Within r²SCAN+rVV10, Sn2H3CPO3Cl2 (space group P-1) is found to have a K_0 of 18 GPa.
Within r²SCAN+U, Pb2CoTeO6 (space group P-1) is found to have a K_0 of 138 GPa.